defect chalcopyrite mercury thiogallate (space group No. 82), under uniaxial strain of -1% in the [001] direction by PBEsol => mean transverse strain 0.404 %
ZrSiS (space group P4/nmm), +0.8% uniaxial strain along [100] by PBE => energy relative to the unstrained cell 0.697 meV/atom, uniaxial stress, positive in tension 1.702 GPa